DFT results

We ran PBEsol on scandium on the calcium site (Sc_Ca) in CaF2 (#139) (biaxial ε∥ = +1% on (001), doping level 1/8) and found that its net magnetic moment of the simulation cell (spin only) is 0.968 μ_B and its maximum atom-resolved spin moment is 0.734 μ_B.
When a neutral zirconium vacancy defect (Vac_Zr) in Br3Zr (#193) (supercell size: 24 atoms) is calculated with r2SCAN (remark: doubtful: the average over energy may be far from the value at the Fermi level itself, and can even change the other way), the near-Fermi-level density of states (DOS, window half-width ≈ 0.4 eV) is 0.013 states/eV per atom.
We ran PBE+rVV10L on the beta-O2Sb (001) surface (#15) (3.9 Å thick film) (remark: doubtful: it includes the strain energy of another functional's geometry) and found that its E_surf is 1.0 J m⁻².
When Cu3Sn (#194) is calculated with LDA (remark: doubtful: it includes the strain energy of another functional's geometry), the formation energy is 0.0 eV per atom. When Cu3Sn (phase not stated) is measured, the formation enthalpy is -30.1 kJ/mol.
We ran PBE on As2PbPd2 (#129) and found that its near-Fermi-level density of states (DOS, window half-width ≈ 0.2 eV) is 0.456 states/eV per atom.
When neutral antisite silver on the zinc sublattice (Ag_Zn) in AgCuPtZn (#25) (supercell size: 32 atoms) is calculated with r2SCAN+SOC, the near-Fermi-level density of states (DOS, window half-width ≈ 0.4 eV) is 0.310 states/eV per atom.
We ran MACE-MPA-0 (machine-learned potential) on aluminum on the tin site (Al_Sn) in C4Si3Sn (#215) (site fraction 1/8) and found that its substitution energy E_sub is -2.5 eV.
When the WC-type NNb (11-20) surface (4.4 Å thick film) is calculated with PBE, the E_surf is 2.9 J m⁻².